DFT-r2SCAN gives Pt on Ru's site in amorphous Ru70Ta30 (mean over sites) (remark: a learned potential made the glass) a Bader partial charge of platinum of -0.99 e, a volume of the Bader basin of Pt of 17.7 Å3, a Pt magnetic moment of 0 Bohr magnetons and a shortest Pt–X distance (X = any atom) of 2.56 Å.
r²SCAN on r²SCAN+rVV10 geometries gives a surface Pt atom (bonded to H and 9 Pt; level with the adsorbate-free surface's top heavy atom; one of 6 alike) beside reacted B2H6 (split into B2H3 (on Pt) and 3 × H (on Pt)) on bare Pt(111) (coverage 0.94 per nm²) (remark: other products may be lower) a Bader atomic charge q(Pt) in the electronic ground state of -0.04 e and a Pt Bader charge (core-hole state, incl. hole charge) of 0.03 e.
DFT-r2SCAN predicts that Pt migration by the vacancy mechanism in W2C (P-31m) (on W's site, paired with a vacancy of W) has a QTAIM charge of Pt in the ground-state configuration of -0.46 e, a μ(Pt) in the lowest-energy state of 0 Bohr magnetons, a ground-state relaxation volume of -3.4 Å3, a shortest Pt-C distance in the lowest-energy state of 2.16 Å and a shortest Pt-W distance in the lowest-energy state of 2.80 Å.
DFT-r2SCAN predicts that an additional platinum atom in the amorphous Hf$_{41}$Si$_{11}$N$_{48}$ matrix (relaxed from the largest voids, mean over sites) (remark: a learned potential made the glass) has a Bader charge of Pt at rest of -1.51 e, a Bader volume of Pt at rest of 26.0 Å3, a μ(Pt) at the equilibrium site of 0 Bohr magnetons and a first-neighbour distance of the Pt atom at its local energy minimum of 2.26 Å.